cubic CdS(110) grown on cubic NaBr(110), lattice match 2; r2SCAN+rVV10; work of separation: 0.683 J/m²; minimum interfacial distance: 2.77 angstrom; interface dipole potential: 0.829 eV
Mo2Ni3P in P6_3/mmc, No. 194; r2SCAN meta-GGA; computed energy gap: 0.00 eV